First-principles data

Q: What does DFT-r2SCAN give for a substitutional Cd impurity at the Ga site (9-fold site) in CaCo2Ga3 [Cmcm] (1 in 12)?
A: The a is 9.844 Å, the cell parameter along the b axis is 7.631 Å, the cell length c is 5.232 Å, the average distance from the dopant site to its 9 nearest neighbors is 2.672 Å and the ΔV/V (per-atom volumes) is 2.159 %.

Q: What does DFT-r2SCAN give for InAl3P2As2 [R3m]?
A: The a is 4.019 Å and the cell length c is 78.77 Å.

Q: What does r²SCAN+D3(BJ) give for Pt3S3Se7V2 [Cm]?
A: The a is 29.77 Å, the cell parameter along the b axis is 3.584 Å, the cell length c is 5.741 Å, the density is 7.245 g/cm^3, the mean nearest-neighbour distance is 2.408 Å and the conventional-cell β is 91.25 deg.

Task: estimate the DFT-r2SCAN result for a substitutional Rh impurity at the Ti site in gamma-AlTi (25% Rh).
Answer: a 2.777 Å, cell length c 4.009 Å, average distance from the dopant site to its 12 nearest neighbors 2.796 Å and ΔV/V (per-atom volumes) -3.742 %

Q: What does DFT-r2SCAN give for KSrBi [P63/mmc]?
A: The a is 5.928 Å, the cell length c is 7.325 Å, the density is 5.001 g/cm^3, the mean nearest-neighbour distance is 3.503 Å and the shortest interatomic distance is 3.423 Å.

Q: What does DFT-r2SCAN give for a substitutional Sc impurity at the Pt site in A15 Nb3Pt (1 in 8)?
A: The a is 5.189 Å, the average distance from the dopant site to its 12 nearest neighbors is 2.926 Å and the ΔV/V (per-atom volumes) is 1.194 %.

Task: estimate the DFT-r2SCAN result for a substitutional Ba impurity at the Sr site (3-fold site) in Bi3Sr5 [P63/mcm] (1 in 20).
Answer: a 9.756 Å, cell length c 7.592 Å, average distance from the dopant site to its 3 nearest neighbors 3.452 Å and ΔV/V (per-atom volumes) 0.892 %

Q: What does DFT-r2SCAN give for a substitutional Cd impurity at the In site in Au2InSb [Pm] (1 in 8)?
A: The a is 4.127 Å, the cell parameter along the b axis is 3.934 Å, the cell length c is 5.600 Å, the average distance from the dopant site to its 6 nearest neighbors is 2.881 Å and the ΔV/V (per-atom volumes) is -0.284 %.